DFT results

Cs2Te2Zn (P42/mcm)
functional: r2SCAN+rVV10
net magnetization: 0.00 Bohr magnetons per atom

CoGeO5Y (Pbam)
functional: r²SCAN
net magnetization: 0.00 Bohr magnetons per atom

S3SbSc3 (I4132)
functional: HSE06
calculated direct band gap: 0.51 eV
calculated energy gap including spin-orbit interaction: 0.37 eV

BrInPb2Te2 (011) surface (Immm)
functional: r2SCAN+rVV10
γ_surf: 0.33 J/m^2

Rb3VO4 (rubidium orthovanadate) (Pnma), H at an interstitial site (H_i)
functional: the study of a defect (r2SCAN, against HSE06's band edges)
defect formation energy (DFE) with E_F at the center of the band gap, under defect-favoring growth conditions: 0.77 eV

Mo3Zn (Pm-3n), (100) surface
functional: r²SCAN
γ_surf: 2.81 J/m^2

La2O32Sr29 (Cmmm)
functional: r2SCAN, harmonic
lowest Γ-point optical phonon frequency (r2SCAN, negative if imaginary): 82 1/cm
max. phonon frequency at q = 0 (r2SCAN, without NAC): 487 1/cm
lowest wavenumber of the cell-doubling phonons calculated with r2SCAN (negative if imaginary): 48 1/cm
r²SCAN minimum phonon frequency (negative if imaginary, otherwise set to 0): 0 1/cm
ω_max (r2SCAN): 488 1/cm
mean phonon wavenumber at the r²SCAN level: 224 1/cm

MoSeCl (P-1)
functional: HSE06
calculated direct band gap: 1.44 eV
calculated energy gap including spin-orbit interaction: 1.38 eV

mohite (dicopper tin trisulfide)
functional: r2SCAN+rVV10
modulus of rigidity: 29 GPa
modulus of elasticity in tension: 77 GPa

CaLi2O2 (P63/mmc)
functional: r²SCAN
E_form: -2.40 eV atom⁻¹

B2HfO6Sr (R-3c)
functional: r2SCAN+rVV10
crystal density: 5.29 g/cm³
energy relative to competing phases: 5 meV atom⁻¹
cohesive energy of the solid: 7.07 eV atom⁻¹

AsRh2Sn (Pmn21)
functional: r2SCAN+rVV10
E_form: -0.55 eV atom⁻¹

BaHLuO2 (Imma)
functional: DD-r2SCANH with spin-orbit coupling
difference between the lowest direct and fundamental band gaps (E_dir − E_g) in DD-r2SCANH: 0.55 eV

LuNb3O6 (P6322)
functional: DD-RSH-CAM with spin-orbit coupling
calculated smallest vertical gap relative to the band gap E_g, both from DD-RSH-CAM: 0.00 eV

Cu16FeGd7O32 (P2)
functional: r2SCAN+U
E_form: -1.76 eV atom⁻¹

S5TeW3 (C2/m)
functional: r2SCAN+rVV10
crystal density: 7.93 g/cm³
energy relative to competing phases: 22 meV atom⁻¹
cohesive energy of the solid: 5.53 eV atom⁻¹